Simulation summary

An O atom (bonded to 1 In, 1 Ga and 1 Zn; 3.87 Å from the defect) at interstitial H (charge +1; as a hydroxyl; nearest metals Ga at 2.5 Å, Zn at 2.6 Å, Zn at 2.7 Å, In at 2.7 Å and Zn at 3.1 Å) in a-InGaZnO4 was studied in HSE06 on r²SCAN geometries (remark: such values missed their lab check; a learned potential made the glass), where its ¹⁷O quadrupolar coupling constant C_Q equals 5.08 MHz.
Within LAK on r²SCAN geometries, an O atom (bonded to 4 In at 2.10 to 2.29 Å) in amorphous In-Ga-Zn-O (In:Ga:Zn = 3:1:2) (pristine structure from quench run 1) (remark: such values missed their lab check; a learned potential made the glass) is found to have a ¹⁷O quadrupolar coupling constant C_Q of 2.77 MHz.
Within DFT (r2SCAN), an O atom (bonded to 1 In and 2 Ga; 2.46 Å from the defect) at interstitial H (charge -1; as a hydroxyl; nearest metals Ga at 2.5 Å, Ga at 2.6 Å, Ga at 2.9 Å, Ga at 3.0 Å and Zn at 3.2 Å) in amorphous In-Ga-Zn-O (In:Ga:Zn = 1:2:1) (remark: such values missed their lab check; a learned potential made the glass; metals trap two of the electrons, and in HSE06 such forms are almost never as stable as charge +1) is found to have a ¹⁷O quadrupolar coupling constant C_Q of 4.52 MHz and an EFG asymmetry parameter η of 0.36.